First-principles data

According to WC, Cd2GeO4 [#139] has an average electron effective mass of 0.15 m0. In the lab, Cd2GeO4 (amorphous) shows an electron mass of 0.33 m_e.
According to TASK, C14H14N4O4 [#2] (at p = 2 GPa) (remark: doubtful) has an average electron effective mass of 2.58 m0.
According to DFT (PBEsol), Li2AgF3 [P-3m1] has an average electron effective mass of 1.02 m0.
According to r2SCAN+D3(BJ), CdClI [#11] (+1.2% uniaxial deformation along [001]) has an average electron effective mass of 0.33 m0.
At the r2SCAN+D3(BJ) level, CBr3F3Ge [#12] (at p = 2 GPa) shows an average electron effective mass of 1.47 m0.
According to DFT (PBEsol), ZnS [P3m1] (-1% biaxial strain in the (10-10) plane) has an average electron effective mass of 0.17 m0. In the lab, unstrained ZnS (hexagonal (C6v)) shows an electron mass of 0.28 m_e (single crystal).
According to DFT (PBEsol), SnO2 [#14] has an average electron effective mass of 0.21 m0. When SnO2 (P42/mnm) is measured, the electron mass is 0.3 m_e (density-of-states).
At the HSE06 hybrid DFT level, 36H-SiC (-2.25% (0001) biaxial strain) shows an average electron effective mass of 0.52 m0. In experiments on unstrained SiC (α, wurtzite, P63mc), the electron mass is 0.6 m_e.
According to SCAN, RuO4 [C2/c] has an average electron effective mass of 2.49 m0.
At the GLLB-SC level, HfO2 [#60] (-1.5% uniaxial deformation along [001]) shows an average electron effective mass of 1.08 m0.
At the r2SCAN meta-GGA level, Tl2NbO3F [#107] (remark: doubtful) shows an average electron effective mass of 0.48 m0.
At the r2SCAN meta-GGA level, Sc2TaN3O [Immm] shows an average electron effective mass of 0.24 m0.